Simulation summary

* BaCuGaSn₂ (I4mm): PBEsol (remark: without LO-TO splitting) highest optical phonon frequency at Γ 200 1/cm
* Be₃MgSe₃Te (Pmm2): PBEsol (remark: without LO-TO splitting) highest optical phonon frequency at Γ 555 1/cm
* ordered PbSe₀.₅Te₀.₅ (R3̄m), biaxially strained by -1.5% in the (0001) plane: PBEsol (remark: without LO-TO splitting) highest optical phonon frequency at Γ 143 1/cm
* C₆NbSi₅ (P3m1): PET-OMAD-S (machine-learned potential) (remark: without LO-TO splitting) highest optical phonon frequency at Γ 873 1/cm
* MgZn3O4 (P-43m): PBEsol (remark: without LO-TO splitting) highest optical phonon frequency at Γ 532 1/cm
* HgGa4P4Te (R3m), -2.4% biaxial strain in the (0001) plane: r2SCAN (remark: without LO-TO splitting) highest optical phonon frequency at Γ 378 1/cm
* AlCr₃ (Pm3̄n): r2SCAN (remark: without LO-TO splitting) highest optical phonon frequency at Γ 428 1/cm
* ordered Sc₂In₀.₅Al₀.₅ (P6̄m2), shear strain of +4.5% between the [0001] and [11̄00] directions: PET-MAD-S 1.6 (machine-learned potential) (remark: without LO-TO splitting) highest optical phonon frequency at Γ 283 1/cm
* La2SeF2Cl2 (R-3m): HSE06+D3(BJ) (remark: without LO-TO splitting) highest optical phonon frequency at Γ 331 1/cm
* LiNbIrTl (F-43m): PBEsol (remark: without LO-TO splitting) highest optical phonon frequency at Γ 386 1/cm
* BaN₈OSi₆ (Imm2), biaxially strained by -3.6% in the (001) plane: PBEsol (remark: without LO-TO splitting) highest optical phonon frequency at Γ 1200 1/cm
* AgAlSc₂ (Cmcm): PBEsol (remark: without LO-TO splitting) highest optical phonon frequency at Γ 315 1/cm
* As₂In₂KORb (Cm), shear strain of +2.25% between the [010] and [100] directions: HSE06 (remark: without LO-TO splitting) highest optical phonon frequency at Γ 591 1/cm
* ordered HgS₀.₂₅Te₀.₇₅ (R3m): PBEsol (remark: without LO-TO splitting) highest optical phonon frequency at Γ 238 1/cm
* PtS₃Se₃Sn₂ (P3m1), uniaxial strain ε = +1.2% along [0001]: r2SCAN+D3(BJ) (remark: without LO-TO splitting) highest optical phonon frequency at Γ 338 1/cm
* V3C2N (Immm), +1% biaxial strain in the (001) plane: HSE06 (remark: without LO-TO splitting) highest optical phonon frequency at Γ 709 1/cm